DFT results

At the DD-RSH-CAM level, interstitial Ti in HfSiO4 (I41/amd) shows a shortest Ti–O separation, defect charge +4 of 1.71 Å, a shortest Ti–O separation, defect charge +3 of 1.96 Å, a shortest Ti–O separation, defect charge +2 of 2.02 Å, a shortest Ti–O separation, defect charge +1 of 2.03 Å, a shortest Ti–O separation, defect charge -1 of 1.93 Å and a shortest Ti–O separation, defect charge -2 of 2.03 Å.